When Ge2SnS2Te (space group P-3m1) is calculated with r²SCAN, the average volume per atom is 23.5 Å3/atom. We ran LDA on Y₄P₃Bi (space group Pm3̄m, no. 221) (at 0.5 GPa) and found that its average volume per atom is 23.5 Å3/atom. We ran GGA-PBEsol on intermetallic ScCo₅ (space group P6/mmm, no. 191) and found that its enthalpy of formation is -0.10 eV/atom. We ran MEAM (force field) on intermetallic CoCu (space group Amm2, no. 38) and found that its arithmetic mean of the Voigt and Reuss shear moduli is 65.70 GPa, its Hill-averaged Young's modulus is 175.5 GPa, its Poisson's ratio (Voigt–Reuss–Hill average) is 0.336, its longitudinal sound velocity v_l (polycrystalline) is 5.491 km s⁻¹, its shear sound speed (polycrystalline) is 2.731 km s⁻¹ and its Debye temperature (elastic) is 403.7 K. We ran OFR2 on La5Ag4Sn (space group P4/mmm) (remark: doubtful: it includes the strain energy of another functional's geometry) and found that its enthalpy of formation is -0.35 eV/atom. We ran r2SCAN+D3(BJ) on InSb₄Te₇ (space group P3̄m1, no. 164) and found that its average volume per atom is 32.0 Å3/atom. When HfRhIn5 (space group P4/mmm) is calculated with GGA-PBEsol, the reflectivity at 589 nm is 54.46 %, the index of refraction at 589 nm is 3.202, the extinction coefficient at 589 nm is 3.235, the index of refraction at 193 nm is 0.823, the extinction coefficient at 193 nm is 2.426 and the min. optical phonon freq. at Γ (imag. as negative) is 71.14 cm⁻¹. When CoSc₂O (cobalt scandium oxide) (space group R3̄m, no. 166) is calculated with r2SCAN+rVV10, the average volume per atom is 13.4 Å3/atom. We ran HSE06 on Tl₂LaAcTe₃Se (space group C2/m, no. 12) (-0.5% biaxial strain in the (001) plane) and found that its calculated lowest direct bandgap is 1.982 eV, its hole conductivity effective mass (directional harmonic mean) is 0.282 m₀, its energy difference ΔE with respect to the unstrained lattice is 0.305 meV per atom and its half-trace of the in-plane stress tensor (compression negative) is -0.254 GPa. We ran rVV10 on C₅₂H₄₆O₄ (space group P1̄, no. 2) (remark: without LO-TO splitting) and found that its highest Γ-point phonon frequency is 3211 cm⁻¹. When GaAsO3 (space group R3m) is calculated with mTASK (remark: doubtful), the hole conductivity effective mass (directional harmonic mean) is 1.639 m₀. When NiAg4 (space group Immm) (on the lattice of AuAg4) is calculated with r2SCAN+rVV10, the DOS near E_F (about ±0.2 eV) is 0.553 states/eV per atom. We ran GGA-PBEsol on intermetallic Hf₃RuRh₂ (space group P4/mmm, no. 123) (at 8 GPa) and found that its DOS near E_F (about ±0.2 eV) is 0.732 states/eV per atom. We ran GGA-PBEsol on MgIn₂Se₄ (magnesium indium selenide) (space group I4̄, no. 82) and found that its average volume per atom is 27.9 Å3/atom. We ran GGA-PBEsol on intermetallic CrRh₂Ni₉ (space group P4/mmm, no. 123) and found that its average volume per atom is 11.0 Å3/atom. We ran PBEsol+DMFT on Pt₂TiSe₃Te₃ (space group P31m, no. 157) and found that its long-time d-shell moment in the paramagnet (maximum over sites) is 0.065 μB and its maximum equal-time d-shell moment is 1.496 μB.